DFT results

PBE run on Pb2Hf5O12 (space group C2) finished: net magnetization = 0.00 Bohr magnetons per atom